DFT results

ThTi2N4 (space group R-3m) by r2SCAN meta-GGA => net magnetic moment 0.00 μB/atom
Pt3Bi2Se2 (space group I213) by r2SCAN meta-GGA => net magnetic moment 0.00 μB/atom
ZrI3 (space group Pmmn) by r2SCAN+D4 => net magnetic moment 0.00 μB/atom
Ba2SrUO6 (space group R-3) by r2SCAN meta-GGA => net magnetic moment 0.00 μB/atom
SrMo2O7 (space group C2) by r2SCAN meta-GGA => net magnetic moment 0.00 μB/atom
LiVO2(SO4) (space group Pna21) by r2SCAN+U => net magnetic moment 0.00 μB/atom
Cs2CaOsO6 (space group Fm-3m) by DFT (PBE) => net magnetic moment 0.00 μB/atom
RbZn2P3 (space group Imm2) by r2SCAN meta-GGA => net magnetic moment 0.00 μB/atom
Mg2Ru5Sn3 (space group R-3m) by r2SCAN meta-GGA => net magnetic moment 0.00 μB/atom
Y3Co4 (space group Cmcm) by DFT (PBE) => net magnetic moment 0.00 μB/atom
CaMnInO4 (space group P21) by r2SCAN+U+rVV10 => net magnetic moment 0.00 μB/atom
Sr3P2 (space group P-3m1) by DFT (PBE) => net magnetic moment 0.00 μB/atom
H4Si6CO12 (space group R-3m) by r2SCAN meta-GGA => net magnetic moment 0.00 μB/atom
CsCdAs (space group P4/nmm) by HSEsol => net magnetic moment 0.00 μB/atom
ZrMoGe (space group P-62m) by r2SCAN meta-GGA => net magnetic moment 0.26 μB/atom
CaY2Se4 (space group Cmmm) by r2SCAN+rVV10 => net magnetic moment 0.00 μB/atom